DFT results

With r²SCAN, we obtain for a nearest-neighbor H_i–Zn_Al pair in sapphire (alumina) (total spin moment of 0 μB in the 0 charge state and 1 μB in the -1 charge state, with a metastable structure in the 0 charge state) (remark: one charge is never the lowest (negative U)) a mass-weighted lattice relaxation ΔQ between the 0 and -1 charge states of 2.74 amu^½ Å and a max. atomic displacement, 0/-1 of 1.00 Å.
With DD-PBE0 on HSE06 geometries, we obtain for Au on Si's site next to interstitial Na in diamond cubic Si [Fd-3m] (charge -1, spin 1/2, about C1 symmetry, nucleus: Si with 4 Si at 2.33 to 2.36 Å, 5.94 Å from the atom with the most spin) a N↑ − N↓ in the atom's Voronoi cell of 0.028 electrons.
Calculations on Fe impurity in hexagonal vanadium nitride (VN) [No. 187] (Δμi ≤ 0 and vacancy E_f ≥ 0 as the only bounds on the rich limits, no limits from other compounds) with optB86b-vdW on r2SCAN geometries (remark: the same calculation in r2SCAN missed its lab check; this route is in doubt) yield an activation energy for N-vacancy-mediated diffusion at equilibrium under V-rich conditions, referenced to the most stable site of 5.31 eV and an equilibrium activation energy for diffusion by the N vacancy mechanism, relative to its most stable site (N-rich limit) of 13.51 eV.
Calculations on inward diffusion of F at the Si-terminated ZrSi2(021) surface (axes c < a < b, the most weakly bound atom of an adsorbed layer of 9.8 F atoms/nm² (6 per cell), with the others left on the surface, from its most stable site up to 2.58 Å deep to that 2.58 to 5.16 Å deep) with RPBE on rescaled rev-vdW-DF2 geometries (remark: not checked against measurements; metastable, as a structure with a displaced host atom lies lower; the saddle leads to a state with another adatom moved) yield an overall ΔE‡ (no ZPE correction) of 0.67 eV.
With LAK on r2SCAN geometries, we obtain for an In atom (neighbours O at 2.05, 2.12 and 2.15 Å; nearest metal Zn at 3.04 Å; 3.51 Å from the defect) with the most spin in its sphere at an O vacancy holding one H (charge 0; as H on metal; the missing O was bonded to 1 Ga and 2 Zn; nearest metals Ga at 1.7 Å, Zn at 2.8 Å, Zn at 2.8 Å, In at 3.0 Å and In at 3.6 Å) in low-density amorphous InGaZnO4 (4.75 g/cm³) (remark: not checked against measurements; a learned potential made the glass; the isotropic part lacks core polarization; this form is never the stable one in HSE06) an isotropic hyperfine interaction with the indium-115 nucleus of 6971 MHz, a smallest-magnitude principal value of the ¹¹⁵In hyperfine tensor of 6859 MHz, an A_mid(¹¹⁵In) (hyperfine principal value of intermediate magnitude) of 6862 MHz and a strongest principal hyperfine coupling to the indium-115 nucleus of 7192 MHz.
With r2SCAN-D4//ωB97X-D3(BJ), we obtain for the Rh(CH3O)Cl2···CH3OH precursor complex on the gas-phase protolysis pathway to Rh(CH3O)2Cl + HCl (singlet state) (remark: not checked against measurements) a H − H(separated reactants) at 298 K of -77.5 kJ/mol.
Calculations on H_Sb in tetragonal ordered AlSb0.5As0.5 [No. 115] (ordered alloy) with HSE (remark: a charge may not be stable) yield a highest stable charge q of 2 e and a lowest stable net charge of 0.00 e.
Calculations on a surface N atom (bonded to H and 3 Ti, and to Zr of the adsorbate; 0.1 Å above the adsorbate-free surface's top heavy atom; one of 2 alike) beside the adsorbed product of the step N-H* + Zr(NMe2)4 → N-Zr(NMe2)3* + HNMe2 on TiN(111) with a full NH adlayer extending the nitrogen sublattice (coverage = 1.08/nm2) with r2SCAN ΔSCF on r2SCAN+rVV10 geometries (remark: its lab check passed, but had no case like this; an idealized termination; the product may have lower forms) yield a N 1s core-level binding energy relative to EF (calibrated against one experimental peak) of 396.90 eV, a N 1s core-level shift with respect to the substrate line of -0.32 eV, a ΔBE_initial(N 1s) vs. substrate peak of -0.82 eV and a ΔBE_final(N 1s) vs. substrate peak of 0.50 eV.
With r²SCAN, we obtain for an O atom (bonded to 1 In and 2 Ga; 3.59 Å from the defect) at interstitial H (charge -1; as a hydroxyl; nearest metals Ga at 2.3 Å, Ga at 2.8 Å, Ga at 2.8 Å, Ga at 2.8 Å and Ga at 3.2 Å) in amorphous In-Ga mixed oxide with a molar In-to-Ga ratio of 1:5 (remark: such values missed their lab check; a learned potential made the glass; the structure isn't a minimum in HSE06; metals trap two of the electrons, and in HSE06 such forms are almost never as stable as charge +1) a ¹⁷O NMR quadrupolar coupling parameter C_Q of 5.48 MHz and a quadrupolar asymmetry parameter ηQ of 0.81.
With r2SCAN ΔSCF on r2SCAN+rVV10 geometries, we obtain for a surface Hf atom (bonded to 5 O, and to F of the adsorbate; 0.9 Å below the adsorbate-free surface's top heavy atom) beside intact adsorbed CHF3 on pristine (001) facet of m-HfO2 (coverage = 0.95/nm2) (remark: its lab check passed, but had no case like this; the surface is metastable, as it has a lower form; its calibration, in a metal, may not carry over; a bond of the surface opens; less sure for a transition metal in a compound) a Hf 4f7/2 BE (vs. E_vac of the adsorbate-free surface, one-point calibration to experiment) of 22.02 eV.
With r2SCAN+rVV10, we obtain for the reaction N-SiH2(NH2)* + NH3 → N-SiH(NH2)2* + H2 (co-reactant's ligand exchange; following N-H* + SiH2(NEt2)2 → N-SiH2(NEt2)* + HNEt2 and then N-SiH2(NEt2)* + NH3 → N-SiH2(NH2)* + HNEt2; the grafted Si is bonded to one NH of the surface) on NH2/NH-terminated β-Si3N4(0001) (6.0 and 6.0 nm⁻², respectively) (cell area 1.50 nm²) (remark: this method missed its lab check on barriers) a transition-state energy above the adsorbed reactants of 1.46 eV, a TS energy relative to isolated reactants of 1.02 eV and a transition-state energy relative to the adsorbed products of 1.61 eV.
With RPBE//rev-vdW-DF2, we obtain for the HCOOH* → HCO* + OH* step on acac-precovered Rh(111) (1.9 acac nm⁻²) (1.57 nm² cell, acac: acetylacetonate) (remark: any barrier to entering the layer is left out) an apparent activation energy relative to the gas-phase reactant of 0.75 eV.
Calculations on F_i in trigonal Al3 Ni2 [No. 164] (after kicking one nickel atom out of its site) with RPBE + defect scattering theory (remark: not checked against measurements; less reliable, as a host atom has left its site) yield a direction-averaged residual resistivity per atomic percent in the dilute limit of 28.3 μΩ cm per at.%.
With rev-vdW-DF2, we obtain for NH2* on Ir(111) with C5H5 preadsorbed at 1.2 nm⁻² (supercell area of 1.61 nm²) (remark: this method missed its lab check on clean surfaces; the clean surface's cell may differ in width) an E_ads − E_ads(clean surface), positive if weaker of 0.18 eV.
With RPBE//rev-vdW-DF2, we obtain for SiH3N(CH3)2(ads) → SiH2N(CH3)2(ads) + H(ads) on TiSi2(111) (C54 phase, Si termination, I precoverage 5.9 nm⁻²) (supercell area of 1.36 nm²) (remark: an adsorbed state may be short-lived; the layer has a lower arrangement that the search missed; the saddle has no imaginary mode on a rigid slab; the surface itself rearranges; the reactant is unbound in this method, so this means little) an ETS − EIS, with the adsorbed reactant as initial state of 1.87 eV.
With RPBE on rescaled r2SCAN geometries, we obtain for the Mg-P pair (Mg on Cu's site and P on Cu's site) in Cu [Fm-3m] (108-site supercell, 4.40 Å apart, on lattice sites 4.37 Å apart, sharing 2 host neighbours) (remark: the same calculation in r2SCAN missed its lab check on indium's pairs in Cu and Ag) an E_bind (> 0 attractive, < 0 repulsive) of 0.011 eV.
With r2SCAN+rVV10, we obtain for WF6 on GaN(10-10) with every top Ga capped by one OH and every top N capped by one H (molecular adsorbate, areal density 1.01 nm⁻²) (remark: at best metastable, as a reacted form is lower in r2SCAN+rVV10; a bond of the surface opens) a minimum W-O distance between adsorbate W and surface O of 1.82 Å, a shortest H···F hydrogen-bond distance (surface O-H donor) of 1.41 Å and a largest W-F bond length change upon adsorption of 0.160 Å.
With LDA, we obtain for SnS-type Janus monolayer PbSnSe2 having Sn–Se atoms on the top face and Pb–Se atoms on the bottom face (structural relaxation initialized in a polar state) (remark: not checked against measurements; it has no polar well) an a_armchair of 4.244 Å, a lattice period along the zigzag axis of 4.243 Å, a separation of the two outermost atomic planes of 2.76 Å, a polar shift of the metal sublattice along the armchair direction of 0.031 Å and a change in electrostatic potential from the vacuum below to the vacuum above of -0.470 V.
Calculations on the etch step SOCl2(g) → Cl (on 1 Cu) + SOCl (on 3 Cu), with the surface's Cu-Cu and Cu-Cu formed, and Cu-Cu, Cu-Cu, Cu-Cu and Cu-Cu parted (SOCl2 breaking its S-Cl bond) on bare Cu2O(111) slab (cell area 1.24 nm²) with HSE06-D3(BJ)//r2SCAN+rVV10 (remark: its electronic state is in doubt; the surface is metastable, as it has a lower form) yield a calculated E_gap (thin slab, incl. surface states, products adsorbed) of 0.82 eV.
With GGA-PBEsol, we obtain for monoclinic (P21/c) Hf0.5Zr0.5O2 with N on 3.12% of the anion sites and compensating vacancies on 1.56% of the O sites (clamped to the polar phase's (111) plane at 0% biaxial strain, in its own lowest orientation, one quasi-random Hf16Zr16O61N2 cell) (remark: not checked against measurements; the monoclinic phase is strongly distorted) a ΔE vs. polar Pca21 film of 31.8 meV per formula unit.
With HISS, we obtain for Sr on Hf's site in HfZrO4 [Pc] (net spin 2 μB at charge +2 and 1 μB at charge +1) (remark: the same atoms are lower as another defect; such values missed their lab check) a relaxation energy in charge state +2, from the equilibrium geometry of charge state +1 of 1.34 eV, a Huang-Rhys parameter for charge state +2, from the relaxed geometry of charge state +1 of 42, an effective phonon frequency ħΩ for charge state +2 in the +2/+1 configuration coordinate diagram of 27 meV, a relaxation energy in charge state +1, from the equilibrium geometry of charge state +2 of 1.52 eV, a Huang-Rhys parameter for charge state +1, from the relaxed geometry of charge state +2 of 46 and an effective phonon frequency ħΩ for charge state +1 in the +2/+1 configuration coordinate diagram of 29 meV.
Calculations on the gas-phase ligand metathesis Ir(acac)(CO)2 + TiCl4 → IrCl(CO)2 + Ti(acac)Cl3 (acac: acetylacetonate) with r2SCAN-D4//ωB97X-D3(BJ) (remark: not checked against measurements) yield a TS enthalpy at 298 K relative to separated reactants (singlet pathway, step 1 of 2) of 23.5 kJ/mol.
With rev-vdW-DF2, we obtain for the band of the Si-O stretch of O bonded to Hf and Si (mixed with the bend of OH bonded to Hf and Si; the higher in wavenumber of 2 such; one mode per cell) at the reacting site after the step O-H* + O-Hf(OH)3* → (O)2Hf(OH)2* + H2O (earlier: HfCl4 binds at O-H and loses Cl as HCl, then H2O replaces the grafted group's Cl with OH, releasing HCl (three times)) on amorphous SiO2 with a surface OH density of 4.1 nm⁻² (1.5 nm² surface cell) (remark: one small patch, and a learned potential made the glass; the product may have lower forms) a d_avg of the bonds involved in the stretching mode of 1.614 Å.
With LAK ΔSCF on r2SCAN geometries, we obtain for the nearest metal to an H on metal at interstitial H (charge -1) in amorphous In-Zn oxide (In:Zn = 1:1) (remark: not checked against measurements; a learned potential made the glass; some sites may ionize in a larger cell; some sites include a lasting rearrangement of the glass; most sites probably have a lower form) a Zn 2p binding energy shift scatter (1σ, 18 sites where the selected atom is Zn) of 0.28 eV.
With r²SCAN, we obtain for the (111) surface of IrAl [Pm-3m] (15.5 Å slab, relaxed in the 1×1 cell, cut between atomic planes 0.86 Å apart, with Al outermost on one side and Ir on the other, on the side cut with Ir outermost, for the Ir atom 1.56 Å below the outermost atom) (remark: r2SCAN probably overstates the clean faces' magnetism) an outward relaxation relative to the bulk-terminated position of -0.05 Å, a displacement parallel to the surface from the ideal bulk site of 0.00 Å, a Bader charge of -1.69 e and a shortest iridium-aluminum distance of 2.514 Å.
Calculations on an In atom (bonded to 6 O; 2.48 Å from the defect) at interstitial H (charge -1; as a hydroxyl; nearest metals Zn at 2.5 Å, In at 2.5 Å, In at 2.7 Å, In at 2.8 Å and In at 3.0 Å) in a-InGaZnO (In:Ga:Zn = 4:1:1) with HSE06 on r2SCAN geometries (remark: such values missed their lab check, which had only other elements; a learned potential made the glass; metals trap two of the electrons, and in HSE06 such forms are almost never as stable as charge +1; includes a lasting rearrangement of the glass) yield a QCC C_Q for In-115 of -294 MHz.
Calculations on F_i in cubic hafnium carbide (HfC) [No. 225] (energetically most favorable site, F dislodges C and takes its place, 6 Hf and 1 C around F, host C moved off regular sites) with r²SCAN yield a shortest fluorine-hafnium distance of 2.25 Å, a shortest fluorine-carbon distance of 2.57 Å and a F–vacancy distance (vacancy on the nearest ideal C site) of 0.38 Å.
Calculations on Hg_Cd in zinc-blende cadmium telluride (charge 0, atom: Cd with 4 Te at 2.84 Å, 4.6 Å from the defect) with r2SCAN ΔSCF (remark: such values missed their lab check, which had only other elements) yield a Cd 3d XPS chemical shift relative to the defect-free host of -0.01 eV, a Cd 3d BE shift due to initial-state effects, relative to the perfect lattice of 0.00 eV and a final-state contribution to the Cd 3d core-level shift relative to the perfect crystal of -0.01 eV.
With r²SCAN, we obtain for an O atom (bonded to 2 Ga and 1 Zn; 2.54 Å from the defect) at interstitial H (charge -1; as H on metal; nearest metals Ga at 1.5 Å, Zn at 2.4 Å, Ga at 2.5 Å, Ga at 2.9 Å and Ga at 3.3 Å) in amorphous Ga-Zn mixed oxide with a molar Ga-to-Zn ratio of 2:1 (remark: not checked against measurements; a learned potential made the glass; usually not the lowest form at this charge; without the cell's charged background, about 0.2 eV higher per unit of positive charge; with the core hole its sign may differ) an initial-state chemical shift of the O 1s binding energy from its mean in the defect-free film of 0.03 eV and an initial-state O 1s core-level shift (CLS) from the same atom's binding energy in the pristine structure of -0.16 eV.
Calculations on the gas-phase protolysis In(CH3O)2F + CH3OH → In(CH3O)3 + HF with ωB97X-D3(BJ) yield a new In–O bond length in the first product of 1.97 Å, a Mayer bond order (MBO) of the newly formed In–O bond in the first product of 0.96, a partial atomic charge (Hirshfeld) on In in product 1 of 0.81 e, a H-F distance (new bond, second product) of 0.93 Å and a Mayer bond order (MBO) of the newly formed H–F bond in the second product of 0.97.
With rev-vdW-DF2//r2SCAN+rVV10, we obtain for the reaction OH(surface) + 1/2 F2(g) → F(surface) + 1/2 O2(g) + 1/2 H2(g) on Ge(100)-(2×1), with one OH and one H on each dimer, and every OH on the same side of the row, after replacing 1.6 OH per nm² by F (1.28 nm² cell) (remark: r2SCAN+rVV10 missed its lab check on metals) an avg. reaction energy, zero to current coverage of -0.55 eV.
With ωB97M-V without VV10//ωB97X-D3(BJ), we obtain for gaseous Fe(CO)4(N2) (name: tetracarbonyl(dinitrogen)iron) (remark: not checked against measurements) a mean static electronic polarizability ⟨α⟩ of 15.5 Å3.